Simulation summary

With linear response in PBEsol, we obtain for GaCoV6 (Pm-3) an electron-phonon coupling λ of 1.01.